Calculated properties

a fit to the RPA's screening (on r2SCAN's bands) run on BS2Tl (R-3m, rhombohedral) finished: screening parameter μ = 1.25 Å⁻¹
r2SCAN run on Ru4Ta11 (P42/mnm, tetragonal) finished: net spin moment = 0.00 μB/atom
r2SCAN run on Fe6Ga2B (P-62m), (10-10) surface finished: surface formation energy = 1.82 J m⁻²
r2SCAN run on Cd2Hf4O (C2/m, monoclinic), (40-3) face finished: surface formation energy = 1.50 J m⁻²
an optimally tuned hybrid (PBE-based, with a spin-orbit correction) run on O5PaTa (C2/c, monoclinic) finished: offset of the lowest direct gap above the band gap, calculated with the optimally tuned hybrid = 0.00 eV
r2SCAN+rVV10 with independent particles and HSE06's gap, at long wavelengths run on GeHg2Se4 (I-4, tetragonal), gap: HSE06, wavelength: 589, thickness: 500 finished: static refractive index in the independent-particle approximation = 3.00, independent-particle birefringence Δn in the long-wavelength limit = 0.085
r2SCAN run on GaMgNd (P-62m, hexagonal), (21-31) face finished: surface formation energy = 1.16 J m⁻²
r2SCAN run on TiTaSbO6 (P-1), (001) surface finished: ionisation energy = 6.25 eV
r2SCAN+U run on Na2NiO2 (Cmc21, orthorhombic) finished: E_form = -1.35 eV per atom
r2SCAN run on F48In8IrP7 (P-1, triclinic) finished: shear modulus of elasticity = 4 GPa, E-modulus = 12 GPa
r2SCAN run on CdO2Zn (R-3m, rhombohedral) finished: crystallographic density D_x = 5.75 g/cm^3, E_coh = 3.24 eV per atom
r2SCAN+rVV10 run on BiSb3Te6 (R3m, rhombohedral), neutral Te vacancy finished: vacancy-induced change in total magnetic moment = 0.00 Bohr magnetons
HSE06 run on BiScSe3 (P21/m, monoclinic) finished: theoretical E_g = 1.55 eV
r2SCAN run on Sr23Ca8AgO32 (P4/mmm) finished: maximum local magnetic moment = 0.28 Bohr magnetons, magnetisation μ_0M = 0.01 T, absolute spin polarisation at the Fermi level = 100 %, magnetic energy difference ΔE = E_other − E_FM (lowest-energy other order) = 14 meV per magnetic atom
r2SCAN run on Nb8O32Pr7Sc (C2, monoclinic) finished: cell volume per atom = 13.3 Å^3/atom
r2SCAN run on Al5MgNO7 (R3m, rhombohedral), (01-12) face finished: surface formation energy = 1.52 J m⁻²